Within r2SCAN, the 193Ir Mössbauer spectrum of IrSnYb (#189) is found to have an average Mössbauer isomer shift (IS) referenced to iridium metal of 0.82 mm/s. Cu2(SeO3)2·H2O (#14) was studied in r2SCAN+U, where its O 2p orbital occupancy per atom equals 5.0 and its centre of gravity of the occupied O 2p states with respect to the top of the valence band equals -3.06 eV. ClLuO3Ti (#12) was studied in r2SCAN, where its r2SCAN band gap before spin-orbit correction equals 3.59 eV. Within r2SCAN, Ni6IrZn (P4/mmm) is found to have a Ni 3d contribution to N(E_F) in states per eV per Ni atom of 0.79, an Ir 5d contribution to N(E_F) in states per eV per Ir atom of 0.81 and a Zn 3d contribution to N(E_F) in states per eV per Zn atom of 0.007. Within r2SCAN, Ga3SrZn (#107) is found to have a mean atoms-in-molecules (AIM) basin volume for Sr of 19.1 Å³, a mean atoms-in-molecules (AIM) basin volume for Zn of 19.1 Å³ and a mean atoms-in-molecules (AIM) basin volume for Ga of 21.3 Å³. CsNaMoO4·2H2O (#19) was studied in r2SCAN, where its H 1s orbital occupancy per atom equals 0.4 and its centre of gravity of the occupied H 1s states with respect to the top of the valence band equals -6.01 eV. KNO2 (#8) was studied in r2SCAN, where its single-crystal elastic constant C11 equals 20.9 GPa, its single-crystal elastic constant C12 equals 6.0 GPa, its single-crystal elastic constant C13 equals 15.3 GPa, its single-crystal elastic constant C22 equals 39.5 GPa, its single-crystal elastic constant C23 equals 22.7 GPa and its single-crystal elastic constant C33 equals 27.4 GPa. MnMoV4 (#123) was studied in r2SCAN, where its fractional change in magnetic moment per fractional change in volume equals 6.51 and its bulk modulus equals 127 GPa.